Computed values

optB88-vdW gives a (100)-oriented PtNiGe2 surface (No. 31) (7.3 Å thick film) a work function φ of 4.88 eV.
PBE gives ZnNiCr4Se8 (No. 216) (remark: doubtful) a magnetization M of 0.72 Bohr magnetons per atom.
PET-OMat-S (machine-learned potential) gives substitutional Pb on the As site in Mg2AgCuAs2 (No. 115) (1 out of 8) an energy of substitution of 1.32 eV.
PBEsol gives substitutional Cu on the Ni site in nickel disilicide (NiSi2) (No. 225) (1 out of 8) a DOS near EF (about ±0.4 eV) of 0.304 states/eV per atom.
PBE predicts that HfTi3S4O4 (No. 65) has a cell volume per atom of 15.1 Å3/atom.
PBEsol gives Co5O8 (No. 216) a unit cell dimension a of 7.928 Å.
PBE predicts that a (110)-oriented Fe2CoNi surface (No. 47) (4.1 Å thick film) has a work function φ of 4.75 eV.
PBE gives a neutral vacant Ga site in gallium antimonide-I (Sb-rich case, periodic cell with 32 atoms) (remark: doubtful) an energy of formation of 1.86 eV.
PBE predicts that a neutral Li interstitial in β-silicon nitride (Si-rich case, periodic cell with 28 atoms) has an energy of formation of 2.22 eV.
r²SCAN gives a (11-20)-oriented ordered Ga0.2Al0.8Sb surface (No. 160) (4.3 Å thick film) a computed smallest direct gap of 1.807 eV. Experimentally, Ga0.2Al0.8Sb (alloy, F-43m) has a band gap of 1.49 eV (300 K, cast ingot, p-type 8.6e17 to 2.8e18 cm-3, optical).
r²SCAN predicts that the (001) facet of ullmannite (nickel antimony sulfide) (6.0 Å thick film) has a DOS near EF (about ±0.2 eV) of 0.669 states/eV per atom.
MACE-MPA-0 (machine-learned potential) predicts that Zn2BiSbN4 (I-4m2) (remark: doubtful: it relaxed to a cell whose proportions differ from the given one's by over 8%) has a heat of formation of 0.53 eV atom⁻¹.